DFT results

transition-state theory on rev-vdW-DF2//r2SCAN+rVV10 predicts that the etch step (*N)2(*NH)SiH + HF(g) → (*N)2SiHF···*NH2 (HF adding across the Si-N back bond (to *NH)) on NH₂/NH-terminated β-Si₃N₄(0001) (6.0 NH₂/nm², 6.0 NH/nm²) (cell area 1.50 nm²) (remark: r2SCAN+rVV10 missed its lab check on barriers; a higher saddle may lie on the way) has a log10 of the forward rate constant (s⁻¹) at 25 °C, starting from the adsorbed reactant of -7.6 and a log10 of the forward rate constant (s⁻¹) at 250 °C, starting from the adsorbed reactant of 1.2.

transition-state theory on rev-vdW-DF2//r2SCAN+rVV10 predicts that the reaction O-Sb(NMe2)2* + H2S → O-Sb(NMe2)(SH)* + HNMe2 (co-reactant's ligand exchange; following O-H* + Sb(NMe2)3 → O-Sb(NMe2)2* + HNMe2; the grafted Sb is bonded to one O of the surface) on α-cristobalite SiO₂(101) with single silanols (one OH per surface Si) at 4.9 per nm² (1.63 nm² supercell) (remark: r2SCAN+rVV10 missed its lab check on barriers) has a base-10 logarithm of the rate constant (s⁻¹) at 300 °C, with the adsorbed state as the initial state of 9.5 and a base-10 logarithm of the rate constant (s⁻¹) at 400 °C, with the adsorbed state as the initial state of 9.8.